Computed values

Task: estimate the PBE result for a (010) slab of Au<sub>2</sub>O<sub>3</sub> (auric oxide) in Fdd2, orthorhombic (9.6-Å-thick slab) (remark: doubtful: it includes the strain energy of another functional's geometry).
Answer: surface energy σ 1.10 J m-2

Task: estimate the SevenNet-0 (machine-learned potential) result for a (100) slab of MgZnF<sub>4</sub> in P-42<sub>1</sub>m, tetragonal (9.5-Å-thick slab).
Answer: surface energy σ 0.56 J m-2

Task: estimate the PBE result for a (11-20) slab of TlSbPBr in R3m, rhombohedral (6.0-Å-thick slab).
Answer: surface energy σ 0.20 J m-2

Q: What does PBEsol give for a (11-20) slab of CSi<sub>2</sub> in P3m1, trigonal (6.4-Å-thick slab)?
A: The surface energy σ is 1.48 J m-2.